Calculated properties

Crystal  Space group  Method  K<sub>0</sub> [GPa]
Al4GeS4  Pa-3  DFT (r2SCAN)  43